Simulation summary

At the DFT-HSE06 level, H_i in the interfacial region of GeO2 on Ge(111) (6.2 Å into the Ge from interface 1, bonded to 2 Ge at charge +1, bonded to 1 Ge at charge -1) (remark: one site in one model; a metastable level; this method missed its lab check) shows a 0/-1 trap level above the valence band edge of amorphous GeO2 of 3.38 eV and a trap depth below the conduction band of amorphous GeO2, 0/-1 transition of 1.81 eV.
According to RPBE//rev-vdW-DF2, the reaction Ir(CH2CHCH2)(CO)3* + O* → Ir(CH2CHCH2)(CO)2* + CO2* on Ir(211) precovered with 7.7 O per nm² (1.82 nm² cell) (remark: the barrier may be too high, as the path starts above the reactants' lowest state; a lower path, on which other bonds change too, may exist; the clean surface's cell may differ in width) has a transition-state energy relative to that on the clean surface, both referenced to the gas phase of 4.12 eV.
At the HSE06 on r2SCAN geometries level, an H atom (neighbours Zn at 1.63 Å (which has 3 O), Zn at 1.73 Å (3 O); nearest O at 2.74 and 2.84 Å) at an O vacancy holding one H (charge +1; as H on metal; the missing O was bonded to 1 Ga and 3 Zn; nearest metals Zn at 1.9 Å, Zn at 1.9 Å, Ga at 2.4 Å, Zn at 3.0 Å and Ga at 3.4 Å) in amorphous mixed oxide of indium, gallium and zinc in the atomic proportions 1:3:2 (remark: such values missed their lab check, which had only other elements; a learned potential made the glass; the sign means little, as η is near 1) shows a ²H NMR quadrupolar coupling parameter C_Q of 0.044 MHz and a η (EFG) of 0.98.
According to r2SCAN+rVV10, the band of the O-H stretch of OH bonded to two Al (one mode per cell) at the reacting site after the step O-SiMe3* + AlMe3 → O-AlMe2* + SiMe4 (earlier: SiMe3(NMe2) binds at O-H and loses NMe2 as HNMe2) on hydroxylated alpha-Al2O3 (0001) carrying 15.3 × 10¹⁴ bridging OH/cm² (1.4 nm² cell) (remark: not checked against measurements; the product may have lower forms) has an infrared intensity per cell for polarization perpendicular to the surface of 13 km/mol.
At the DFT-r2SCAN level, Ta substituting for Nb (Ta_Nb) in NbB2 (P6/mmm) (remark: not checked against measurements; the ideal crystal is unstable in this method) shows a heat of solution of tantalum (references: bulk Ta and bulk Nb) of 0.19 eV.
At the r2SCAN molecular dynamics level, one impact of a neutral 50 eV Ar atom on fluorinated monoclinic HfO2(-111), with 18.3 F per nm² (incident along the normal, aimed at a point 0.1 Å from the highest Hf atom, on a line that passes 0.54 Å from F 1.8 Å above the top and 0.10 Å from Hf at the top, slab at 0 K, depths below the host's highest atom, negative above it) (remark: the total energy wasn't well conserved; one trajectory, not a mean) shows a change in potential energy ΔU at t = 27.5 fs of 16.45 eV, a change in potential energy ΔU at t = 38.2 fs of 13.89 eV, a change in potential energy ΔU at t = 70.2 fs of 20.40 eV, a change in potential energy ΔU at t = 100.7 fs of 21.52 eV, a change in potential energy ΔU at t = 121.2 fs of 21.90 eV and a change in potential energy ΔU at t = 152 fs of 20.48 eV.
At the DFT-HSE06 level, the Zr–O complex (Zr_In–O_i) in bixbyite In2O3 (in its lowest form at each charge) (remark: not checked against measurements) shows a lowest principal value of the defect elastic dipole, q = -1, Fermi energy at the valence-band maximum (expansion positive) of 4.1 eV, an elastic dipole tensor, middle principal component, q = -1, E_F at VBM, positive if the defect expands the lattice of 8.8 eV and an elastic dipole tensor, max. principal value (q = -1, E_F at VBM, > 0 for expansion) of 9.8 eV.
At the ωB97M-V//r2SCAN+rVV10 level, the reaction O-SnBr3* + H2O → O-SnBr2(OH)* + HBr (co-reactant's ligand exchange; following O-H* + SnBr4 → O-SnBr3* + HBr; the grafted Sn is bonded to one O and one OH of the surface) on hydroxylated wurtzite ZnO(0001), with 5.6 bridging OH per nm² (1.08 nm² cell) (remark: not checked against measurements; the polar slab has an unscreened field; the reference surface relaxed to a lower form) shows an E_ads of the unreacted molecule (negative = bound) of -1.34 eV.